DFT results

HSE06 on r2SCAN geometries gives an In atom (bonded to 5 O; to 6 O without the defect; 2.98 Å from the defect) at an O vacancy holding one H (charge +1; as H on metal; the missing O was bonded to 1 In, 1 Ga and 2 Zn; nearest metals Zn at 1.7 Å, Zn at 1.8 Å, Ga at 2.1 Å, In at 3.0 Å and Zn at 3.2 Å) in amorphous InGaZnO4 (cooled at 3 K/ps) (remark: such values missed their lab check, which had only other elements; a learned potential made the glass; includes a lasting rearrangement of the glass) a ¹¹⁵In C_Q of -324 MHz.